| compound | case | functional | remark | intensity-weighted band centre (harmonic) [1/cm] | harmonic band position after H → D exchange [1/cm] |
|---|---|---|---|---|---|
| alpha-cristobalite SiO2 (101) surface carrying 4.9 × 10¹⁴ single silanols/cm² | band of the O-H stretch of weakly hydrogen-bonded OH bonded to Si (the higher in wavenumber of 2 such; 2 modes per cell) at the reacting site before the step Ru(chd)(CO)3 → Ru(chd)(CO)2* + CO (chd = 1,3-cyclohexadiene), lateral cell size 1.6 nm² | r2SCAN+rVV10 | such values missed their lab check in r2SCAN+rVV10 | 3773 | 2748 |